First-principles data

compound & space group & method & density of states within about 0.2 eV of the Fermi energy [states/eV per atom] \\
\hline
GeSi$_{3}$C$_{3}$Sn & P3m1, No. 156 & WC & 0.164 \\
YSn$_{2}$Pb & P4/mmm, No. 123 & DFT-PBEsol & 0.524 \\